{"formula": "GaAl3O6", "sg": "R3", "xc": "DFT-PBEsol", "remark": "without LO-TO splitting", "highest phonon wavenumber at q = 0 (without LO–TO splitting) [cm⁻¹]": 718}